{"compound": "intermetallic Sc₄AgGaAl₂", "space_group": "R3̄m, no. 166", "method": "r2SCAN", "unscreened plasma energy of free electrons [eV]": 3.21, "lowest plasmon [eV]": 13.54, "sunlight absorbed by an opaque piece [%]": 47, "daylight through a 10 nm film [%]": 24, "width of hyperbolic range [eV]": 0.00, "mean interband ε2 from 800 to 2500 nm": 20}
{"compound": "CaMgSc₄O₈ (calcium magnesium scandium oxide)", "space_group": "R3m, no. 160", "method": "r2SCAN", "formation energy [eV/atom]": -3.55}